At the DFT (r2SCAN) level, ordered TlCd0.5Zn0.5F3 (#123) shows an atomic volume of 15.6 A^3/atom.

At the optPBE-vdW level, Ti2ZrS3Se3 (#156) (at 2 GPa) shows a DOS near E_F (about ±0.2 eV) of 0.234 states/eV per atom.

According to PBEsol+DMFT, Cu2NiPbO4 (#10) (on the lattice of Cu2NiSnO4) has a largest persistent d-electron local moment in the paramagnet of 1.853 μB and a largest equal-time local magnetic moment of any d shell of 1.899 μB.

According to DFT-PBEsol, LaNiSn (#194) (remark: without LO-TO splitting) has an ω_max(Γ) of 192 1/cm.

According to hybrid DFT (HSE06), Sr2RuTlO6 (#225) (remark: not the ground state) has a m_h* (harmonic average over directions) of 1.833 mₑ and a maximum local spin moment of 1.856 μB.

At the DFT (r2SCAN) level, TiRh2Ge2 (#139) (+3% biaxial strain in the (001) plane, other dimensions held) (remark: without LO-TO splitting) shows an ω_max(Γ) of 309 1/cm.

According to evGW0@PBEsol, Li2MgC2O6 (#166) has a calculated band-gap energy of 7.15 eV.

At the LAK level, ruthenium (Ru) (#229) shows a DOS near E_F (about ±0.2 eV) of 1.927 states/eV per atom, an avg. Fermi velocity v_F of 3.739 10⁵ m/s and an energy relative to hcp of 595.9 meV per atom.

According to HSE06+D3, Zn2Al2Se5 (#164) has a calculated band-gap energy of 1.26 eV.

According to r2SCAN+rVV10, KAuC2 (P42/mmc) (+2.4% biaxial strain in the (001) plane, other dimensions held) has an E(ε) − E(0) of 19.25 meV per atom and a direction-averaged in-plane stress σ_ip (positive for tension) of 5.091 GPa.

At the LDA+SOC level, BaMoF6 (#148) shows a magnetization M of 0.25 μB per atom.

According to BEEF-vdW, ordered ZrS0.5Se1.5 (#164) has an atomic volume of 27.1 A^3/atom.

At the r2SCAN+D3(BJ)-ATM level, zinc-blende ZnS (+4.5% shear strain between [110] and [001]) shows a wavenumber of the lowest-lying optical phonon at the Brillouin zone centre (negative if imaginary) of 274.0 1/cm, an average ε_∞ of 5.447 and an orientationally averaged refractive index in the long-wavelength limit of 2.334. In the lab, unstrained ZnS (cubic, F-43m) shows a refractive index of 2.3 (at 1060 nm, 298 K). In the lab, unstrained ZnS (zincblende, F-43m) shows an electronic permittivity of 5.35.

According to HSE06+D3, TiSeHI (#160) has a cell parameter a of 3.478 Å, a lattice constant c of 20.95 Å, a calculated density of 5.784 g/cm³ and a mean nearest-neighbour (NN) spacing of 2.341 Å.

At the DFT (LDA) level, Ca2TeCl2 (P-3m1) (remark: without LO-TO splitting) shows an ω_max(Γ) of 228 1/cm.

According to DFT (r2SCAN), ordered Mg0.25Zn0.75Se0.75Te0.25 (#156) (-0.5% biaxial strain in the (11-20) plane) has an E(ε) − E(0) of 0.385 meV per atom and a direction-averaged in-plane stress σ_ip (positive for tension) of -0.494 GPa.

According to hybrid DFT (HSE06), ordered In0.25Ga0.25Al0.5P (#111) (+1.6% uniaxial strain along [001]) has a calculated minimum vertical band gap of 2.275 eV, an E(ε) − E(0) of 2.186 meV per atom and a uniaxial stress (tension positive) of 1.418 GPa.

At the r2SCAN+D3(BJ)-ATM level, Cd3Zn3S2Te4 (Cm) shows a ΔE_f of -0.60 eV/atom.

According to DFT-PBEsol, Ga6P3As2Sb (#115) has a CBM effective mass of 0.06 mₑ.

According to HSE06+D3(BJ), PdPtSn2S8 (#2) (+1.2% biaxial strain in the (100) plane) has a wavenumber of the lowest-lying optical phonon at the Brillouin zone centre (negative if imaginary) of 77.57 1/cm.

At the WC level, Y2SSe2 (#71) (+1.5% biaxial strain in the (100) plane) shows an E(ε) − E(0) of 4.043 meV per atom and a direction-averaged in-plane stress σ_ip (positive for tension) of 1.739 GPa.

According to hybrid DFT (HSE06), Sc2SiO5 (Cmc21) has a ΔE_f of -3.36 eV/atom.

According to PET-OMat-S (machine-learned potential), Mo2Si3C5 (#160) has an atomic volume of 11.4 A^3/atom.

At the DD-r2SCANH level, Ba2AuAs (#166) shows a calculated minimum vertical band gap of 1.132 eV.